First-principles data

Task: estimate the PBEsol result for tetragonal ScMn₂Al₅ [No. 139] ((001) biaxial strain, ε_∥ = +1.6%, ε_⊥ = 0).
Answer: density of states within about 0.4 eV of the Fermi level 0.479 states/eV per atom, largest spin moment on one atom 2.243 μB, energy relative to the unstrained cell 6.608 meV/atom and mean in-plane stress, positive in tension 4.305 GPa

Task: estimate the PET-MAD-S 1.6 (machine-learned potential) result for sigma-phase Ta₂Al (+0.5% axial strain in the [100] direction).
Answer: energy relative to the unstrained cell 0.337 meV/atom and uniaxial stress, positive in tension 1.278 GPa

Task: estimate the PBEsol result for tetragonal MnFeHfSi₂ [No. 119].
Answer: elastic constant C44 97.99 GPa, Poisson's ratio (Hill average) 0.305, longitudinal speed of sound in a polycrystal 6.003 km/s, transverse speed of sound in a polycrystal 3.182 km/s and elastic Debye temperature 443.9 K

Task: estimate the SOGGA result for trigonal InGa₅P₂Sb₄ [No. 156] ((0001) biaxial strain, ε_∥ = +1.5%, ε_⊥ = 0).
Answer: energy relative to the unstrained cell 4.594 meV/atom and mean in-plane stress, positive in tension 1.939 GPa

Q: What does r²SCAN give for triclinic CuClI [No. 1] (P1 ordering, 62% unlike pairs) (remark: doubtful: it includes the strain energy of another functional's geometry)?
A: The energy relative to the P-1 order with 54% unlike pairs is 20.95 meV/atom.

Q: What does EAM (force field) give for tetragonal CoNi₁₂Au₃ [No. 123]?
A: The volume is 12.0 Å³ per atom.

Task: estimate the r²SCAN result for tetragonal ZrIr₂Co [No. 123] (biaxially strained by -1.2% in the (100) plane).
Answer: density of states within about 0.2 eV of the Fermi level 0.790 states/eV per atom, mean Fermi velocity 4.215 10⁵ m/s, energy relative to the unstrained cell 5.833 meV/atom and mean in-plane stress, positive in tension -5.400 GPa

Task: estimate the HSE06+D3 result for triclinic selenium monosulfide [No. 1] (at p = 1.5 GPa).
Answer: volume 25.0 Å³ per atom

Q: What does HSE06 give for pyrite-type lead dioxide [No. 205]?
A: The calculated band gap is 0.00 eV.
Measurements on PbO2 (β, P42/mnm) find an optical gap of 1.7 eV.

Q: What does PBEsol give for cubic PuGe₃ [No. 221] (remark: not the ground state)?
A: The density of states within about 0.2 eV of the Fermi level is 1.625 states/eV per atom, the mean Fermi velocity is 2.121 10⁵ m/s, the spin polarisation near the Fermi level is 61.50 % and the largest spin moment on one atom is 4.561 μB.

Q: What does LDA give for NaAg2LaP2 [P-3m1] (remark: doubtful: it includes the strain energy of another functional's geometry)?
A: The formation energy is -0.66 eV per atom.

Task: estimate the PBEsol result for rhombohedral Ti₃NbCo₄ [No. 166].
Answer: net magnetic moment 0.08 μB per atom